First-principles data

Mn2SnF6 (space group P-31m), (11-20) facet, t_film = 8.3 Å / r2SCAN+rVV10 / net moment: 1.11 μB/atom
V2TiMoO8 (space group Cmm2), (100) facet, t_film = 9.7 Å / DFT-r2SCAN (remark: doubtful) / net moment: 0.17 μB/atom
PtCo3Al4 (space group Im-3m) / DFT-PBEsol / net moment: 0.16 μB/atom
Mg3VRh4 (space group P4/mmm), (110) facet, t_film = 4.3 Å / DFT-HSE06 / net moment: 0.06 μB/atom